Simulation summary

double perovskite Ba2MgO6W in Fm-3m, cubic
functional: revPBE+D3
E_f: -2.75 eV atom⁻¹

alpha-AlHO2
functional: r²SCAN+D3
E_f: -2.54 eV atom⁻¹
experiment: formation enthalpy = -238.4 kcal/mol, or -2.585 eV/atom (diaspore)

CsLu7S11 in Cmce, orthorhombic
functional: r2SCAN meta-GGA
E_f: -2.30 eV atom⁻¹

Cu2S4SiZn in Pmn21, orthorhombic
functional: vdW-DF3-opt2
E_f: -0.60 eV atom⁻¹

CuF in F-43m, cubic
functional: PBE+D3
E_f: -0.66 eV atom⁻¹

2H-S2Sn
functional: BEEF-vdW
E_f: -0.39 eV atom⁻¹
experiment: formation enthalpy = -40 kcal/mol (berndtite)

Cr2K3P3S12 in P21/c, monoclinic
functional: PBE+D3
remark: it relaxed far from the starting structure
E_f: -0.74 eV atom⁻¹

AsCu4KS4 in P21, monoclinic
functional: vdW-DF3-opt2
E_f: -0.42 eV atom⁻¹